Calculated properties

Q: What does DFT (LDA) give for polar orthorhombic (Pca21) ZrO₂ with Sc on 3.12% of the cation sites and F on 1.56% of the anion sites (zero stress, single Zr₃₁ScO₆₃F SQS, single domain, axis 1 ∥ long axis, axis 3 ∥ P (fluorite reference)) (remark: not checked against measurements)?
A: The elastic constant C11 is 401 GPa, the elastic constant C22 is 390 GPa, the elastic constant C33 is 373 GPa, the elastic constant C23 is 133 GPa, the elastic constant C13 is 127 GPa and the elastic constant C12 is 165 GPa.

Task: estimate the DFT (LDA) result for Er-doped wurtzite AlN with Er on 4.17% of cation sites (stress-free, Al₄₆Er₂N₄₈ SQS supercell, one configuration, monodomain) (remark: not checked against measurements).
Answer: elastic constant C11 373 GPa, elastic constant C12 143 GPa, elastic constant C13 118 GPa, elastic constant C33 343 GPa and elastic constant C44 109 GPa

Task: estimate the DFT (LDA) result for polar orthorhombic (Pca21) HfO₂ with Sn on 6.25% of the cation sites (zero stress, single Hf₃₀Sn₂O₆₄ SQS, single domain, axis 1 ∥ long axis, axis 3 ∥ P (fluorite reference)) (remark: not checked against measurements).
Answer: elastic constant C11 411 GPa, elastic constant C22 414 GPa, elastic constant C33 399 GPa, elastic constant C23 138 GPa, elastic constant C13 125 GPa and elastic constant C12 165 GPa

Q: What does DFT-PBEsol give for polar orthorhombic (Pca21) Hf₀.₅Zr₀.₅O₂ with Ce on 12.5% of the cation sites (one Hf₁₄Zr₁₄Ce₄O₆₄ quasi-random supercell as a single-domain (111) film, equibiaxial strain of 0%, Voigt axes set with 1 on the long axis and 3 on the polarization vector counted from the fluorite structure) (remark: not checked against measurements)?
A: The elastic constant C11 is 349 GPa, the elastic constant C22 is 375 GPa, the elastic constant C33 is 369 GPa, the elastic constant C23 is 135 GPa, the elastic constant C13 is 120 GPa and the elastic constant C12 is 144 GPa.

Task: estimate the r²SCAN+rVV10 result for O-doped wurtzite AlN with O on 6.25% of anion sites and charge-compensating vacancies on 2.08% of cation sites ((0001) film at -2% biaxial strain, Al47N45O3 cell, single domain) (remark: not checked against measurements).
Answer: elastic constant C11 427 GPa, elastic constant C12 165 GPa, elastic constant C13 108 GPa, elastic constant C33 423 GPa and elastic constant C44 109 GPa

Task: estimate the r²SCAN+rVV10 result for Sr/Ge co-substituted wurtzite GaN with cation-site fractions of 25% Sr and 25% Ge (stress-free, Ga₂₄Sr₁₂Ge₁₂N₄₈ SQS supercell, one configuration, monodomain) (remark: not checked against measurements; the gap is narrow, which makes responses unsure).
Answer: elastic constant C11 201 GPa, elastic constant C12 105 GPa, elastic constant C13 85 GPa, elastic constant C33 227 GPa and elastic constant C44 57 GPa

Task: estimate the DFT (LDA) result for polar orthorhombic (Pca21) HfO₂ with Ti on 12.5% of the cation sites (one Hf₂₈Ti₄O₆₄ quasi-random supercell as a single-domain (111) film, equibiaxial strain of -2%, Voigt axes set with 1 on the long axis and 3 on the polarization vector counted from the fluorite structure) (remark: not checked against measurements).
Answer: elastic constant C11 469 GPa, elastic constant C22 429 GPa, elastic constant C33 398 GPa, elastic constant C23 148 GPa, elastic constant C13 151 GPa and elastic constant C12 198 GPa

Task: estimate the r²SCAN+rVV10 result for polar orthorhombic (Pca21) Hf0.5Zr0.5O2 with Gd on 12.5% of the cation sites and compensating vacancies on 3.12% of the O sites (stress-free, one quasi-random Hf14Zr14Gd4O62 cell, single domain, axis 1 the long one and 3 along the polarization as counted from fluorite) (remark: not checked against measurements).
Answer: elastic constant C11 331 GPa, elastic constant C22 375 GPa, elastic constant C33 378 GPa, elastic constant C23 132 GPa, elastic constant C13 117 GPa and elastic constant C12 146 GPa

Task: estimate the r²SCAN+rVV10 result for polar orthorhombic (Pca21) ZrO2 with Ti on 12.5% of the cation sites ((111) film at 0% biaxial strain, one quasi-random Zr28Ti4O64 cell, single domain, axis 1 the long one and 3 along the polarization as counted from fluorite) (remark: not checked against measurements).
Answer: elastic constant C11 247 GPa, elastic constant C22 351 GPa, elastic constant C33 345 GPa, elastic constant C23 95 GPa, elastic constant C13 43 GPa and elastic constant C12 78 GPa

Task: estimate the r²SCAN+rVV10 result for polar orthorhombic (Pca21) ZrO2 with La on 12.5% of the cation sites and compensating vacancies on 3.12% of the O sites ((001) film at +2% biaxial strain, one quasi-random Zr28La4O62 cell, single domain, axis 1 the long one and 3 along the polarization as counted from fluorite) (remark: not checked against measurements; the polar phase is strongly distorted).
Answer: elastic constant C11 204 GPa, elastic constant C22 325 GPa, elastic constant C33 322 GPa, elastic constant C23 115 GPa, elastic constant C13 65 GPa and elastic constant C12 58 GPa

Task: estimate the DFT (LDA) result for wurtzite ZnO doped with Hf (4.17% of cation sites), charge-compensated by cation vacancies (4.17% of cation sites) (stress-free, Zn₄₄Hf₂O₄₈ SQS supercell, one configuration, monodomain) (remark: not checked against measurements).
Answer: elastic constant C11 193 GPa, elastic constant C12 120 GPa, elastic constant C13 107 GPa, elastic constant C33 180 GPa and elastic constant C44 35 GPa

Q: What does DFT (LDA) give for Al–Ce co-doped polar o-phase ZrO₂ (Pca2_1) with Al on 6.25% and Ce on 3.12% of cation sites, compensated by vacancies on 1.56% of O sites (zero stress, single Zr₂₉Al₂CeO₆₃ SQS, single domain, axis 1 ∥ long axis, axis 3 ∥ P (fluorite reference)) (remark: not checked against measurements)?
A: The elastic constant C11 is 355 GPa, the elastic constant C22 is 382 GPa, the elastic constant C33 is 367 GPa, the elastic constant C23 is 133 GPa, the elastic constant C13 is 126 GPa and the elastic constant C12 is 151 GPa.

Q: What does DFT-PBEsol give for Zn/Hf co-substituted wurtzite AlN with cation-site fractions of 16.7% Zn and 16.7% Hf ((0001)-oriented film at -2% biaxial strain, single Al₃₂Zn₈Hf₈N₄₈ special quasirandom structure, monodomain) (remark: not checked against measurements)?
A: The elastic constant C11 is 319 GPa, the elastic constant C12 is 155 GPa, the elastic constant C13 is 125 GPa, the elastic constant C33 is 290 GPa and the elastic constant C44 is 76 GPa.

Q: What does DFT-PBEsol give for wurtzite Zn0.67Mg0.33O with Se on 2.08% of the anion sites (stress-free, one quasi-random Zn32Mg16O47Se cell, single domain) (remark: not checked against measurements)?
A: The elastic constant C11 is 193 GPa, the elastic constant C12 is 112 GPa, the elastic constant C13 is 100 GPa, the elastic constant C33 is 184 GPa and the elastic constant C44 is 40 GPa.

Q: What does r²SCAN+rVV10 give for polar orthorhombic (Pca21) ZrO₂ with Si on 6.25% of the cation sites (one Zr₃₀Si₂O₆₄ quasi-random supercell as a single-domain (001) film, equibiaxial strain of -1%, Voigt axes set with 1 on the long axis and 3 on the polarization vector counted from the fluorite structure) (remark: not checked against measurements)?
A: The elastic constant C11 is 334 GPa, the elastic constant C22 is 380 GPa, the elastic constant C33 is 396 GPa, the elastic constant C23 is 138 GPa, the elastic constant C13 is 112 GPa and the elastic constant C12 is 138 GPa.

Task: estimate the DFT-PBEsol result for B-doped wurtzite GaN with B on 8.33% of cation sites (stress-free, Ga₄₄B₄N₄₈ SQS supercell, one configuration, monodomain) (remark: not checked against measurements).
Answer: elastic constant C11 364 GPa, elastic constant C12 132 GPa, elastic constant C13 97 GPa, elastic constant C33 397 GPa and elastic constant C44 98 GPa

Q: What does DFT (LDA) give for Ga/La co-substituted wurtzite AlN with cation-site fractions of 12.5% Ga and 12.5% La (stress-free, Al₃₆Ga₆La₆N₄₈ SQS supercell, one configuration, monodomain) (remark: not checked against measurements)?
A: The elastic constant C11 is 294 GPa, the elastic constant C12 is 133 GPa, the elastic constant C13 is 111 GPa, the elastic constant C33 is 300 GPa and the elastic constant C44 is 78 GPa.

Q: What does DFT-r2SCAN give for polar orthorhombic (Pca21) Hf0.5Zr0.5O2 with Zn on 6.25% of the cation sites and compensating vacancies on 3.12% of the O sites (stress-free, one quasi-random Hf15Zr15Zn2O62 cell, single domain, axis 1 the long one and 3 along the polarization as counted from fluorite) (remark: not checked against measurements)?
A: The elastic constant C11 is 332 GPa, the elastic constant C22 is 374 GPa, the elastic constant C33 is 388 GPa, the elastic constant C23 is 128 GPa, the elastic constant C13 is 103 GPa and the elastic constant C12 is 131 GPa.

Task: estimate the DFT-PBEsol result for wurtzite AlN with Lu on 4.17% of the cation sites (stress-free, one quasi-random Al46Lu2N48 cell, single domain) (remark: not checked against measurements).
Answer: elastic constant C11 359 GPa, elastic constant C12 136 GPa, elastic constant C13 112 GPa, elastic constant C33 329 GPa and elastic constant C44 106 GPa

Q: What does DFT-r2SCAN give for Mg-doped wurtzite ZnO with Mg on 50% of cation sites (stress-free, Zn₂₄Mg₂₄O₄₈ SQS supercell, one configuration, monodomain) (remark: not checked against measurements)?
A: The elastic constant C11 is 205 GPa, the elastic constant C12 is 115 GPa, the elastic constant C13 is 102 GPa, the elastic constant C33 is 183 GPa and the elastic constant C44 is 47 GPa.

Task: estimate the DFT-PBEsol result for HfO₂:(In,Ta) in the polar Pca2₁ phase, on 6.25% and 6.25% of cation sites respectively (zero stress, single Hf₂₈In₂Ta₂O₆₄ SQS, single domain, axis 1 ∥ long axis, axis 3 ∥ P (fluorite reference)) (remark: not checked against measurements).
Answer: elastic constant C11 370 GPa, elastic constant C22 390 GPa, elastic constant C33 380 GPa, elastic constant C23 131 GPa, elastic constant C13 111 GPa and elastic constant C12 147 GPa

Task: estimate the DFT-r2SCAN result for substoichiometric polar Pca2_1 HfO₂ with uncompensated oxygen vacancies occupying 1.56% of the O sublattice (monodomain (111) film under +2% biaxial epitaxial strain, Hf₃₂O₆₃ cell, long axis along 1, polarization (relative to fluorite) along 3) (remark: not checked against measurements).
Answer: elastic constant C11 295 GPa, elastic constant C22 386 GPa, elastic constant C33 380 GPa, elastic constant C23 113 GPa, elastic constant C13 72 GPa and elastic constant C12 103 GPa

Q: What does r²SCAN+rVV10 give for ZrO₂:Ga (Pca2₁, 6.25% cation-site substitution, 1.56% of O sites vacant for charge balance) (one Zr₃₀Ga₂O₆₃ quasi-random supercell as a single-domain (111) film, equibiaxial strain of -1%, Voigt axes set with 1 on the long axis and 3 on the polarization vector counted from the fluorite structure) (remark: not checked against measurements; the polar phase is strongly distorted)?
A: The elastic constant C11 is 336 GPa, the elastic constant C22 is 394 GPa, the elastic constant C33 is 399 GPa, the elastic constant C23 is 135 GPa, the elastic constant C13 is 119 GPa and the elastic constant C12 is 139 GPa.

Task: estimate the r²SCAN+rVV10 result for Zn/Si co-substituted wurtzite AlN with cation-site fractions of 8.33% Zn and 8.33% Si (stress-free, Al₄₀Zn₄Si₄N₄₈ SQS supercell, one configuration, monodomain) (remark: not checked against measurements).
Answer: elastic constant C11 396 GPa, elastic constant C12 139 GPa, elastic constant C13 108 GPa, elastic constant C33 381 GPa and elastic constant C44 116 GPa